With the study of adsorption in BEEF-vdW (on RPBE's structures), we obtain for the Ti7MoN8(100) surface (space group Fm-3m) a BEEF-vdW ensemble uncertainty in the Cl adsorption energy of 0.21 eV.

Calculations on Zn2O(SeO3) (space group P2_13) with r2SCAN meta-GGA yield a crystallographic density Dx of 4.96 g/cc, an E_compound − E_competing phases of 34 meV per atom and a cohesive energy per atom of 3.67 eV per atom.

With r2SCAN meta-GGA, we obtain for Mg7Sn8GeF48 (space group R-3) a rigidity modulus of 28 GPa and a Young's modulus of elasticity of 57 GPa.

Calculations on Cu2SiTe3 (space group I-4m2) with r2SCAN meta-GGA yield a formation energy of 0.00 eV per atom.

With r2SCAN meta-GGA, we obtain for NbFe10Co18Ni4Cu2Ga13 (space group Pm) an atomic volume of 11.9 Å3/atom.

Calculations on PbTiSnO6 (space group P42nm) with r2SCAN+rVV10 yield a rigidity modulus of 85 GPa and a Young's modulus of elasticity of 224 GPa.

With r2SCAN meta-GGA, we obtain for LaTh2NbO8 (space group I-42m) a total magnetic moment per atom of 0.00 μ_B/atom.

With r2SCAN meta-GGA, we obtain for Ba2SnSiAs4 (space group C2/c) an atomic volume of 29.7 Å3/atom.